First-principles data

| formula | space group | functional | result |
|---|---|---|---|
| C12H20N6O8S2Zn | C2/m | r2SCAN+rVV10 | formation energy from the elements -0.32 eV atom⁻¹ |
| La$_3$AgSn$_2$ | Pnma, orthorhombic | r²SCAN | N(E$_F$) 0.41 per eV per atom |
| CaCuCrSe$_3$ | P2$_1$/m, monoclinic | r²SCAN | NN Cu–Se separation 2.42 angstrom; NN Cr–Se separation 2.54 angstrom; NN Ca–Se separation 3.00 angstrom |
| NaC$_2$O$_3$N$_2$H$_3$ | P2$_1$/m, monoclinic | r²SCAN | elastic stiffness constant C$_{44}$ 6.0 GPa; elastic stiffness constant C$_{55}$ 26.9 GPa; elastic stiffness constant C$_{66}$ 7.4 GPa; elastic stiffness constant C$_{15}$ -4.6 GPa; elastic stiffness constant C$_{25}$ 0.3 GPa; elastic stiffness constant C$_{35}$ -30.9 GPa |
| Ag$_3$BiCd$_2$O$_6$ | C2/m, monoclinic | r²SCAN | mean Bader effective charge Q$_B$ of Ag 0.53 e; mean Bader effective charge Q$_B$ of Bi 2.54 e; mean Bader effective charge Q$_B$ of Cd 1.33 e; mean Bader effective charge Q$_B$ of O -1.13 e |
| CuFeTeO6 | P42nm | r2SCAN+U | V/N 10.5 Å³/atom |
| NH$_4$RbBr$_2$ | I4$_1$/amd, tetragonal | r²SCAN | V/N 20.3 Å³/atom |
| Co2NiCu | P4mm | r²SCAN | local magnetic moment on Ni 0.65 μ_B |
| Pt$_2$AsTe | P-6m2, hexagonal | r²SCAN | average Bader volume of Pt 19.7 Å^3; average Bader volume of As 18.2 Å^3; average Bader volume of Te 22.0 Å^3 |
| Sr$_2$Mg$_{12}$Ag$_7$ | P-6, hexagonal | r²SCAN | V/N 22.6 Å³/atom |
| HfTi$_2$NiIr$_2$Al$_3$ | Amm2, orthorhombic | r²SCAN | formation energy from the elements -0.86 eV atom⁻¹ |
| MgCoH3 | Pm-3m | r²SCAN | total magnetic moment per atom 0.00 μB per atom |